First-principles data

formula & symmetry & system & functional & remark & result \\
\hline
Ti2NbAl9 & C2/m, no. 12 & Sn on the Al site (Sn_Al) (site 2 of 5), 1 in 27 & PET-OMAD-S (machine-learned potential) & - & substitution energy 0.29 eV \\
YFe4Si2 & P42/mnm, no. 136 & - & MS-B86bl & - & density of states within about 0.4 eV of the Fermi level 0.666 states/eV per atom; spin polarisation near the Fermi level -30.18 %; largest spin moment on one atom 1.155 μB \\
CaNi4Sn2 & I4/mcm & Fe substituting for Ni, 1 in 16 & r2SCAN & - & density of states within about 0.4 eV of the Fermi level 0.651 states/eV per atom; spin polarisation near the Fermi level -10.10 %; largest spin moment on one atom 2.998 μB \\
NbO-type tungsten mononitride & - & C on the N site (C_N), 1 in 12 & r2SCAN & - & density of states within about 0.4 eV of the Fermi level 0.268 states/eV per atom \\
Ga3Al3N2P4 & Pm & neutral Ga-on-Al antisite (site 2 of 3), 24-atom cell & MN15-L & - & theoretical widest gap near the Fermi level 0.709 eV; theoretical gap between filled and empty levels 0.709 eV \\
TaIr7 & Fm-3m, no. 225 & neutral C interstitial (C_i), 32-atom cell & LDA & - & density of states within about 0.4 eV of the Fermi level 0.719 states/eV per atom \\
RbBaBr3 & Pmmn & - & PBEsol & - & mean electron effective mass 0.37 electron masses \\
LiTaO2 & P63/mmc, no. 194 & - & SevenNet-0 (machine-learned potential) & without LO-TO splitting & highest zone-center phonon frequency 713 cm⁻¹ \\
CaIr2Zn4 & I4/mmm, no. 139 & (1 0 1) slab, 4.1 Å film & LDA & - & density of states within about 0.2 eV of the Fermi level 0.452 states/eV per atom \\
CsTl2NbTe4 & I-42m & - & r2SCAN & doubtful & mean electron effective mass 1.03 electron masses \\
Al4TeSeS2 & Cm, no. 8 & - & PBE0 & - & onset of strong absorption (10 per μm) 3.894 eV; reflectance at 589 nm 18.47 %; refractive index at 589 nm 2.507; extinction coefficient at 589 nm 0.000; refractive index at 193 nm 3.235; extinction coefficient at 193 nm 2.052 \\
Sb2SSeTe & - & neutral Se vacancy (V_Se) in a sheet, 20-atom cell & TASK & doubtful & ionization potential 4.72 eV \\
InSiTe3 & P-31m, no. 162 & Bi on the Si site (Bi_Si), 16.7% Bi & r2SCAN+D4 & doubtful & net spin moment of the cell 0.500 μB; largest spin moment on one atom 0.097 μB \\
IrPTe & Pca21, no. 29 & (0 1 0) slab, 6.1 Å film & SCAN+rVV10 & doubtful: it includes the strain energy of another functional's geometry & surface energy 1.08 J/m² \\
SnLaBiPbO6 & R3, no. 146 & - & HSE06 & - & theoretical band gap 2.78 eV \\
V5Mo2 & C2/m, no. 12 & (1 0 0) slab, 13.4 Å film & r2SCAN & - & work function 3.85 eV \\
Cs2MgBr3Cl & Immm, no. 71 & - & revPBE0 & - & transverse speed of sound in a polycrystal 1.379 km/s; elastic Debye temperature 136.2 K \\
Zr3Co4Ge4 & C2/m & Zn substituting for Co, 1 in 12 & MS0 & doubtful: it includes the strain energy of another functional's geometry & substitution energy 0.48 eV \\
ordered Ta0.5Nb1.5Ru & Amm2, no. 38 & - & PBEsol & - & transverse speed of sound in a polycrystal 2.447 km/s; elastic Debye temperature 324.7 K \\
ZrO2 & Pca21 & Ca substituting for Zr, 25% Ca & r2SCAN & - & lattice constant a 5.232 Å; lattice constant b 5.240 Å; lattice constant c 5.303 Å; mean distance from the doped site to its 7 nearest neighbours 2.366 Å; change in volume per atom 6.252 % \\
Ru3CuAl2 & P-3m1, no. 164 & - & r2SCAN & - & lattice constant a 4.202 Å; lattice constant c 5.123 Å; density 8.920 g/cm³; mean distance to the nearest neighbour 2.551 Å; shortest distance between two atoms 2.546 Å \\
Rb2OsO2F4 & C2/m, no. 12 & - & HSE06 & - & theoretical widest gap near the Fermi level 3.252 eV; theoretical gap between filled and empty levels 3.252 eV \\
Ba2PdCuP2 & P-6m2, no. 187 & (11-20) slab, 6.2 Å film & SevenNet-0 (machine-learned potential) & - & surface energy 0.54 J/m² \\
Zr8N2O & C2/m, no. 12 & - & r2SCAN & - & lattice constant a 10.30 Å; lattice constant b 7.686 Å; lattice constant c 4.878 Å \\